Computed values

| crystal | space group | system | theory | quadrupole coupling eQVzz/h of ⁶⁹Ga [MHz] | net spin on the atom (in its Voronoi cell) [electrons] |
|---|---|---|---|---|---|
| wurtzite GaN | P63mc | B on Ga's site next to B on Ga's site, charge +1, spin 1/2, about C1 symmetry, nucleus: Ga with 4 N at 1.93 to 2.00 Å, 2.0 Å from the atom with the most spin | DD-PBE0 on HSE06 geometries | 18.7 | -0.005 |
| β-Ga2O3 | C2/m, #12 | Mg atom occupying a Ga lattice site (Mg_{Ga}), charge 0, spin 1/2, on the Ga site with 6 O at a mean 2.00 Å, about C1 symmetry, nucleus: Ga with 4 O at 1.81 to 1.86 Å, 3.29 Å from the atom with the most spin | DD-PBE0 on HSE06 geometries | 18.1 | -0.002 |
| GaInO4Zn | P2/m, #10 | Pt atom occupying a Ga lattice site (Pt_{Ga}), Ga and Zn ordered in rows, charge +2, spin 1/2, about C1 symmetry, nucleus: Ga with 5 O at 1.85 to 2.17 Å, 3.45 Å from the atom with the most spin | PBEsol on HSE06 geometries | 19.8 | 0.011 |